1. 18R-ZnS in R3m, +1% uniaxial strain along [0001]: mBJ calculated E_gap 3.78 eV; vs lab value: unstrained ZnS (β, F-43m): band gap = 3.6 eV (0 K)
2. Cd3SiGe2N6 in C2/m, on the lattice of Zn3SiGe2N6: LDA (remark: doubtful) electron band mass 0.70 m_e
3. SnZnS2 in P-6m2, at 0.5 GPa: GLLB-SC electron band mass 0.73 m_e
4. MgAl in R-3m, -2% uniaxial strain along [1-100]: GGA-PBEsol average volume per atom 19.0 Å³/atom